Calculated properties

crystal	space group	method	result	experimental value
orthorhombic Br1 F1 Sn1	#19	r2SCAN	ρ 4.66 g/cc; energy relative to competing phases -3 meV per atom; cohesion energy 3.46 eV atom⁻¹	-
monoclinic Ge1 I2 Sr2	#12	r2SCAN	ρ 4.34 g/cc; energy relative to competing phases 44 meV per atom; cohesion energy 3.42 eV atom⁻¹	-
orthorhombic Hg1 I3 Sb1 Zn2	#25	r²SCAN+rVV10	ρ 5.59 g/cc; energy relative to competing phases 90 meV per atom; cohesion energy 1.96 eV atom⁻¹	-
trigonal S6 Ta2 Ti1	#162	r²SCAN+rVV10	ρ 5.72 g/cc; energy relative to competing phases 7 meV per atom; cohesion energy 5.76 eV atom⁻¹; D(E_F) 0.42 per eV per atom	-
hexagonal Ca3 Mg6 Si5	#176	r2SCAN	ρ 2.23 g/cc; energy relative to competing phases 32 meV per atom; cohesion energy 3.21 eV atom⁻¹	-
rhombohedral Co4 Cu1 Ge5 Nb3 Ti2	#160	r2SCAN	ρ 7.58 g/cc; energy relative to competing phases 10 meV per atom; cohesion energy 5.23 eV atom⁻¹	-
tetragonal Au1 Cu1 Si1 Te4 Zn1	#82	r2SCAN	ρ 6.43 g/cc; energy relative to competing phases 53 meV per atom; cohesion energy 3.00 eV atom⁻¹	-
V3NiB5	Cmcm	r2SCAN	ρ 5.90 g/cc; energy relative to competing phases 31 meV per atom; D(E_F) 0.39 per eV per atom	-
monoclinic C6 Mo1 Nb3 Ti2	#12	r2SCAN	ρ 7.00 g/cc; energy relative to competing phases 44 meV per atom; cohesion energy 7.33 eV atom⁻¹; D(E_F) 0.37 per eV per atom	-
tetragonal Mg1 Te3	#131	r2SCAN	ρ 4.51 g/cc; energy relative to competing phases 137 meV per atom; cohesion energy 2.53 eV atom⁻¹; D(E_F) 0.04 per eV per atom	-
rhombohedral Al1 Ga1 O3	#161	r2SCAN	ρ 5.32 g/cc; energy relative to competing phases 15 meV per atom; cohesion energy 5.67 eV atom⁻¹	-
monoclinic Nb4 O9 Sr3	#12	PBEsol	ρ 5.56 g/cc; energy relative to competing phases 50 meV per atom; D(E_F) 0.05 per eV per atom	-
monoclinic Cu2 Hg1 S2 Si1 Te2	#5	r2SCAN	ρ 6.02 g/cc; energy relative to competing phases 77 meV per atom; cohesion energy 3.20 eV atom⁻¹	-
trigonal Mg9 Na7 Sr8	#164	r2SCAN	ρ 2.09 g/cc; energy relative to competing phases 24 meV per atom; cohesion energy 1.59 eV atom⁻¹; D(E_F) 0.65 per eV per atom	-
monoclinic Al7 Ca3 Ga4	#12	r2SCAN	ρ 3.58 g/cc; energy relative to competing phases 35 meV per atom; cohesion energy 3.39 eV atom⁻¹; D(E_F) 0.24 per eV per atom	-
Ba2La2TiTa2O12	R-3	r2SCAN	ρ 7.36 g/cc; cohesion energy 6.95 eV atom⁻¹	-
monoclinic Co3 La5 Nb1 O13	#4	r²SCAN+U	ρ 6.64 g/cc; energy relative to competing phases 10 meV per atom	-
monoclinic Ge2 O12 Y5	#12	r2SCAN	ρ 5.38 g/cc; energy relative to competing phases 36 meV per atom; cohesion energy 6.44 eV atom⁻¹; D(E_F) 0.44 per eV per atom	-
trigonal C7 S8 V4	#147	r2SCAN	ρ 3.06 g/cc; energy relative to competing phases 21 meV per atom; cohesion energy 5.67 eV atom⁻¹; D(E_F) 0.12 per eV per atom	-
Cr2O3	Pbca	r²SCAN+U	ρ 5.28 g/cc; energy relative to competing phases 25 meV per atom	Cr2O3 (eskolaite, R-3c): density 5.21 g/cm³ (298 K)
hexagonal Bi1 Ni1 Y1	#186	r2SCAN	ρ 8.88 g/cc; energy relative to competing phases 38 meV per atom; cohesion energy 4.40 eV atom⁻¹	-
monoclinic Ni1 O5 Ti2	#15	r2SCAN	ρ 4.70 g/cc; energy relative to competing phases 15 meV per atom; cohesion energy 6.29 eV atom⁻¹	-
rhombohedral Nd4 O12 Ti3	#148	r2SCAN	ρ 6.69 g/cc; energy relative to competing phases 15 meV per atom	-
orthorhombic Al1 Gd1 Nb2 O6	#46	r2SCAN	ρ 6.57 g/cc; energy relative to competing phases 65 meV per atom; cohesion energy 6.81 eV atom⁻¹	-
orthorhombic Fe3 Gd1 O6	#62	r2SCAN	ρ 6.34 g/cc; energy relative to competing phases 71 meV per atom; cohesion energy 5.67 eV atom⁻¹	-
ZnGa2O4	P4122	r2SCAN	ρ 6.22 g/cc; energy relative to competing phases 46 meV per atom; cohesion energy 4.61 eV atom⁻¹	ZnGa2O4 (Fd-3m): density 6.15 g/cm³
rhombohedral S2 Sc4 Se3	#166	r²SCAN+rVV10	ρ 4.19 g/cc; energy relative to competing phases 116 meV per atom; cohesion energy 5.41 eV atom⁻¹; D(E_F) 0.38 per eV per atom	-
rhombohedral Li1 Ni8 O9	#148	r2SCAN	ρ 6.46 g/cc; energy relative to competing phases 17 meV per atom; cohesion energy 4.81 eV atom⁻¹; D(E_F) 0.69 per eV per atom	-
triclinic As1 C1 F7 O1	#2	rev-vdW-DF2	ρ 2.84 g/cc; energy relative to competing phases 25 meV per atom	-
(NO)(PF6)	R3m	r²SCAN+rVV10	ρ 2.76 g/cc; energy relative to competing phases -24 meV per atom; cohesion energy 3.96 eV atom⁻¹	-
TiPd5Hg2	I4/mmm	r2SCAN	ρ 12.57 g/cc; energy relative to competing phases 40 meV per atom; cohesion energy 3.67 eV atom⁻¹; D(E_F) 0.43 per eV per atom	-
CuBe2CoO4	I-4	r²SCAN+U	ρ 4.80 g/cc; energy relative to competing phases 111 meV per atom	-